Computed values

NaCuSnS3 [Cmcm] by r2SCAN+rVV10 → volume per atom 19.6 A^3/atom
NaLaReH7 [P-421m] by GGA-PBEsol → volume per atom 11.2 A^3/atom
Hf3Ni4Si4 [Immm] by r2SCAN meta-GGA → volume per atom 13.8 A^3/atom
LuSc3N4 [Pm-3m] by r2SCAN meta-GGA → volume per atom 11.9 A^3/atom